Simulation summary

We ran HSE06 on r2SCAN+rVV10 geometries on an isolated slab with 6 metal-atom layers built from bulk P42/nmc ZrO2 in the (110) orientation (indexed on a 3.6 × 3.6 × 5.2 Å cell, with 2 H2O taken up on each face per 26 Å² cell) (remark: not checked against measurements; sensitive to the arrangement of H) and found that its absolute difference in E_vac between the top and bottom surfaces is 0.01 eV and its ΔIP vs. bare film (bulk VBM reference, mean of both surfaces) is -2.03 eV.
We ran r2SCAN + Boltzmann transport with electron-phonon scattering on L12 TaRh3 (remark: this method missed its lab check) and found that its intrinsic (phonon-limited) resistivity ρ at 295 K is 8.28 μΩ·cm and its electron mean free path λ at 295 K, from the ρλ product and the phonon-limited resistivity is 12.1 nm.
When substitutional Nb on the W site next to Se vacancy in freestanding 2H-WSe2 monolayer is calculated with r2SCAN+rVV10 (remark: such values missed their lab check), the acceptor ionization energy (0/-) is 0.46 eV, the (0/-) level's depth below the conduction band minimum is 1.25 eV and the CTL (0/-1) w.r.t. vacuum is -4.89 eV.
When gaseous PbOCl (name: chlorooxolead) is calculated with ωB97M-V//ωB97X-D3(BJ) (remark: not checked against measurements; unsure, as CCSD(T) disagrees), the vertical electron affinity (VEA) is 2.48 eV.
When Ag_i migration in CoSi2 [Fm-3m, cubic] is calculated with optB86b-vdW on r2SCAN geometries (remark: not checked against measurements; a lower path may be missing), the Em (3D) is 2.74 eV, the highest saddle-point energy along the Ag diffusion path relative to bulk Ag is 5.05 eV and the interstitial migration energy Em along a path that never takes a substitutional site is 3.31 eV.
We ran r2SCAN on polar orthorhombic (Pca21) HfO2 with Bi on 6.25% of the cation sites and compensating vacancies on 1.56% of the O sites (stress-free, one quasi-random Hf30Bi2O63 cell, uniform polarization reversal through the tetragonal structure) (remark: the same calculation in r2SCAN+rVV10 missed its lab check; the tetragonal structure is distorted; real films switch at far lower fields) and found that its Ec (intrinsic, max. path slope, forward) is 15.4 MV/cm and its theoretical intrinsic coercivity from the steepest slope of the polarization-reversal path, backward is 11.3 MV/cm.
When OH adsorbed on aminated monoclinic HfO2(001), with 3.8 bridging NH2 and 3.8 bridging OH per nm² (coverage 0.95 per nm², intact) is calculated with RPBE-D3//r2SCAN+rVV10 (remark: not checked against measurements; the surface is metastable, as it has a lower form), the E_slab+ads − E_slab − E_ads,free is -1.48 eV.
We ran rev-vdW-DF2 on the reaction Cu(acac)2* + H* → Cu(acac)* + Hacac* on Al-terminated θ-CuAl2(001) (Hacac: acetylacetone (enol), acac: acetylacetonate) (remark: this method puts whole depositions too far uphill; a bond is so stretched that an adsorbate may be little more than its pieces; the surface itself rearranges) and found that its reaction energy at infinite separation of the adsorbed species is -0.86 eV.
We ran ωB97M-V//ωB97X-D3(BJ) on the reaction CuCl(N2)⁺(g) → Cu(N2)(g) + Cl⁺(g) (remark: not checked against measurements; a ligand is only loosely held, with no true bond) and found that its D(0 K) is 7.90 eV.
When gaseous GaH2(NMe2) (name: (dimethylamido)dihydridogallium) is calculated with B2GP-PLYP-D3(BJ)//ωB97X-D3(BJ) (remark: not checked against measurements), the AIE is 7.90 eV.
We ran PBEsol on polar orthorhombic HfO2 (space group 29) with cation-site Lu at 18.8% and compensating O vacancies on 4.69% of the O sublattice (stress-free, one quasi-random Hf26Lu6O61 cell, uniform polarization reversal with the polar and spacer layers swapping roles) (remark: not checked against measurements; the polar phase is strongly distorted; a more distorted form of the stress-free polar phase is lower) and found that its barrier height for polarization switching is 65.4 meV per formula unit, its energy of the polarization-reversed state with respect to the starting state, for a fixed dopant arrangement is 64.6 meV per formula unit and its ½ΔP on switching, c-axis component is 34.3 μC/cm².
When the dissociation step *CCHCH2CCCHCHC → *CCHCH2CC + *CHCHC on the (0001) facet of Ru is calculated with rev-vdW-DF2 (remark: this method missed its lab check), the Ea from the adsorbed reactant is 1.14 eV.
When an N-Si2Ga dangling bond near the polar GaN/Si3N4 interfaces (1.4 Å into the amorphous Si3N4 from interface 1, the Ga face, (0001), of GaN against Si3N4, total charge +1, reaction: N-H + H on an anion → bare N + H2) is calculated with r2SCAN (remark: one path at one site in one model; only H's modes are counted; not checked against measurements), the vibrational zero-point term in the forward activation barrier for ¹H is -0.262 eV, the ZPE(TS) − ZPE(initial state), D isotope is -0.185 eV, the ΔE_ZPE,rev (H) is -0.025 eV, the zero-point correction to the reverse barrier with deuterium is -0.018 eV, the reaction-energy shift from zero-point motion for ¹H is -0.237 eV and the ΔE_ZPE (reaction, D) is -0.168 eV.
We ran r2SCAN+rVV10 on ZrO2 with the monoclinic P21/c structure and dual cation substitution by Al (12.5%) and W (6.25%) (stress-free, one quasi-random Zr26Al4W2O64 cell) and found that its Al effective coordination number is 5.0, its mean interatomic distance from Al to its bonded neighbors is 1.899 angstrom, its Zr effective coordination number is 6.4, its mean interatomic distance from Zr to its bonded neighbors is 2.125 angstrom, its W effective coordination number is 5.3 and its mean interatomic distance from W to its bonded neighbors is 1.917 angstrom.
We ran r2SCAN on vacancy-mediated Cu diffusion in WC [P-6m2, hexagonal] (on W's site, paired with a vacancy of W) (remark: not checked against measurements) and found that its Eb(solute–vacancy), with Eb > 0 for attraction is 0.63 eV.
We ran PBEsol + Boltzmann transport with a constant mean free path on Ta2B [I4/mcm, tetragonal] (r2SCAN structure) (remark: the same calculation in r2SCAN missed its lab check; the lattice has imaginary phonons at 295 K in one or more functionals; so anisotropic that a polycrystal's value can lie far from the mean) and found that its 295 K Hall concentration (unsigned, from the mean Hall coefficient) is 5.62 ×10²² cm⁻³ and its Hall-effect mobility at 295 K per nm of carrier mean free path is 0.943 cm² V⁻¹ s⁻¹.
When C2H4 adsorbate on a clean RuAl(110) substrate (coverage 1.00 per nm², intact) is calculated with r2SCAN+rVV10 (remark: this method missed its lab check), the E_slab+ads − E_slab − E_ads,free is -1.56 eV.
We ran B3LYP-D4/C-PCM with no outer waters on [YCl2(OH)(H2O)4] in water (pentagonal bipyramidal, singlet) and found that its shortest Y–Cl bond length is 2.728 angstrom, its longest Y–Cl bond is 2.749 angstrom, its bond distance between yttrium and the hydroxyl oxygen is 2.086 angstrom, its minimum Y–O(H2O) bond distance is 2.428 angstrom and its longest Y–O(H2O) bond is 2.438 angstrom.
When the ligand transfer O* + Hacac → O-H* + acac*, which hands acac to a top Zn atom (originally bonded to 3 O) on clean (10-10)-oriented slab of wurtzite ZnO (1.34 nm² cell) is calculated with ωB97M-V//r2SCAN+rVV10 (remark: not checked against measurements), the E_ads before reaction (negative = bound) is -1.53 eV, the E(product) − E(separated reactants) is -2.13 eV and the reaction energy (from the separated reactants to the product, in the surface's lowest form found) is -2.51 eV.
We ran r2SCAN on an In atom (bonded to 5 O; 3.67 Å from the defect) at an O vacancy (charge 0; the missing O was bonded to 2 In and 1 Zn; nearest metals In at 1.3 Å, In at 2.2 Å, Zn at 2.8 Å, Ga at 3.2 Å and In at 3.5 Å) in amorphous In-Ga-Zn-O (In:Ga:Zn = 3:1:1) (remark: not checked against measurements; a learned potential made the glass; includes a lasting rearrangement of the glass; with the core hole its sign may differ) and found that its initial-state contribution to the In 1s binding energy shift from the average over In atoms in the defect-free film is 0.39 eV and its defect-induced initial-state shift in the In 1s binding energy of the same atom is 0.11 eV.
When the reaction CH2NC* → CH2* + CN* on Mo(110) is calculated with harmonic transition-state theory on RPBE//rev-vdW-DF2, the log10 of the forward rate constant in s⁻¹ at 200 °C is 7.1, the log10 of the forward rate constant in s⁻¹ at 300 °C is 8.2, the log10 of the forward rate constant in s⁻¹ at 400 °C is 8.9 and the log10(k_rev/s⁻¹) at 300 °C, per site at unit coverages is -3.8.
We ran transition-state theory on r2SCAN+rVV10 on the reaction O-H* + Ti(NMe2)4 → O-Ti(NMe2)3* + HNMe2 (Ti(NMe2)4 = tetrakis(dimethylamido)titanium) on amorphous SiO2 with 4.1 OH per nm² (1.45 nm² cell, gas at 10 Pa) (remark: this method missed its lab check on sticking probabilities; a higher saddle may lie on the way; an unconfirmed saddle; one patch of a glass that a learned potential made; the saddle may be that of another motion; the slab has a lower form; with estimated vibrations) and found that its log10 of the site-normalised net rate (s⁻¹) at 150 °C, parallel reactions not considered is 4.2, its log10 of the site-normalised net rate (s⁻¹) at 250 °C, parallel reactions not considered is 4.2, its log10 of the site-normalised net rate (s⁻¹) at 350 °C, parallel reactions not considered is 3.5 and its log10 of the site-normalised net rate (s⁻¹) at 450 °C, parallel reactions not considered is 2.3.
When Pd at a substitutional site (PdGe) in Ge (neutral) is calculated with PBEsol (remark: rough, as its electronic state depends on the k-points; the host's gap nearly or wholly closes in this functional; rough, as an atom is too loosely held to be harmonic; the force constants are rough), the Pd–Ge bond-stretching force constant (4 nearest Ge neighbours) is 7.0 eV/Å².
When CoO [R3m, rhombohedral] is calculated with rev-vdW-DF2 (remark: has imaginary modes; open d shells are described poorly without a U), the maximum phonon frequency without LO-TO splitting is 536 cm^-1, the zero-point energy is 0.053 eV per atom and the vibrational contribution to the molar entropy at 298 K, per mole of formula units is 56.0 J/(mol K).